Within SCAN+rVV10, Al5As2P3 (R3m, rhombohedral) is found to have a mean atomic volume of 21 Å3/atom.
Within rSCAN, Sr2SSe (R3m) (remark: doubtful: it includes the strain energy of another functional's geometry) is found to have a relative total energy (P4/mmm phase taken as zero) of 85.67 meV per atom.
Hf2SiGe3N8 (C2/m, monoclinic) was studied in PBEsol (remark: doubtful: the gap is so narrow that the bands may be crossed or inverted), where its calculated band gap E_g equals 0.0 eV.
NaLiCdO2 (C2/m, monoclinic) was studied in HSE06, where its lowest zone-centre optic mode frequency (negative when imaginary) equals 52.47 1/cm.
CaNiIn2 (Cmcm, orthorhombic) was studied in optPBE-vdW, where its mean atomic volume equals 22 Å3/atom.
LiLuNiSn (F-43m, cubic) (+2% biaxial strain parallel to (001), zero out-of-plane strain) was studied in PBEsol, where its strain energy E_s equals 8.102 meV per atom and its half-trace of the in-plane stress tensor (compression negative) equals 4.046 GPa.
Within PET-OMat-S (machine-learned potential), CsKNa2Te2 (P4mm, tetragonal) (remark: without LO-TO splitting) is found to have a maximum zone-center phonon frequency (no LO-TO splitting) of 171 1/cm.
Within PBEsol+SOC, Ga3PSb2 (P3m1, trigonal) is found to have a calculated band gap E_g of 0.0 eV.